DFT results

With r²SCAN, we obtain for fluorite-type SrCl2(111) surface an E_vac − E_VBM of 7.58 eV.
Calculations on the (130) surface of Sb2C4O5F12 (C2/c) with r²SCAN+D4 yield an E_vac − E_VBM of 8.41 eV.
With r²SCAN+U, we obtain for cubic Ni2SiO4(100) surface (Fd-3m) an E_vac − E_VBM of 6.82 eV.
With r²SCAN, we obtain for tetragonal BaTe3(100) surface (P-42_1m) an E_vac − E_VBM of 5.30 eV.
With r²SCAN+rVV10, we obtain for the (001) surface of Ruddlesden-Popper Ba2SnO4 (I4/mmm) an E_vac − E_VBM of 3.90 eV.
Calculations on monoclinic AgMgGaTe3(010) surface (Cm) with r²SCAN yield an E_vac − E_VBM of 5.39 eV.
Calculations on rhombohedral CaSnSe2(0001) surface (R-3m) with r²SCAN+rVV10 yield an E_vac − E_VBM of 4.48 eV.
With r²SCAN+rVV10, we obtain for tetragonal Ag2MgSnTe4(001) surface (I-42m) an E_vac − E_VBM of 5.28 eV.